Pt$_2$MoW in No. 25, molybdenum-site lead, 1 in every 8 substituted by r²SCAN => lattice constant a 2.750 Å, lattice constant b 4.509 Å, lattice constant c 4.974 Å, mean distance from the doped site to its 12 nearest neighbours 2.862 Å, change in volume per atom 1.550 %
MoGeSi in No. 63, molybdenum-site tungsten, 12.5% W substitution by PBE => lattice constant a 4.643 Å, lattice constant b 8.073 Å, lattice constant c 4.636 Å, mean distance from the doped site to its 10 nearest neighbours 2.681 Å, change in volume per atom 0.091 %
CsRbFCl in P4mm by PBE => lattice constant a 4.460 Å, lattice constant c 7.162 Å
GeSSe in P3m1 by PBE+D3(BJ) => lattice constant a 3.512 Å, lattice constant c 5.840 Å, density 4.890 g/cm³, mean distance to the nearest neighbour 2.481 Å, mean spacing of the layers 5.840 Å; vs experiment: GeSSe (β): density = 3.6 g/cm³ (after shock compression)
NbMoW$_2$S$_8$ in No. 187 by PBE+D3(BJ) => lattice constant a 3.187 Å, lattice constant c 24.05 Å
Mn3Sn in P63/mmc by PBEsol => lattice constant a 5.366 Å, lattice constant c 4.248 Å, density 8.888 g/cm³, mean distance to the nearest neighbour 2.494 Å, shortest distance between two atoms 2.429 Å
PbNi3SnS2 in R-3m, Cu substituting for Pb, 1 in 4 by PBE => lattice constant a 5.481 Å, lattice constant c 13.73 Å, mean distance from the doped site to its 6 nearest neighbours 2.698 Å, change in volume per atom -3.475 %
GaInPAs, film with its surfaces parallel to the (11$\bar{2}$0) planes, thickness t ≈ 8 Å (ordered-cell indices) by PBEsol => lattice constant a 6.741 Å, lattice constant b 7.023 Å, mean distance to the nearest neighbour 2.421 Å, height between the outermost atoms 7.011 Å
YGe2SbTe5 in P3m1, As substituting for Te (next to 3 Sb), 5% As by rev-vdW-DF2 => lattice constant a 4.238 Å, mean distance from the doped site to its 3 nearest neighbours 2.774 Å, change in volume per atom -1.095 %
cubic Laves phase Zn$_2$Mg by r²SCAN => lattice constant a 7.274 Å
HfNi4As2 in P42/mnm by r²SCAN => lattice constant a 6.992 Å, lattice constant c 3.724 Å
Hf$_3$SSe$_5$ in No. 146 by r2SCAN+D3(BJ) => lattice constant a 6.447 Å, lattice constant c 18.50 Å, density 7.201 g/cm³, mean distance to the nearest neighbour 2.604 Å, mean spacing of the layers 6.165 Å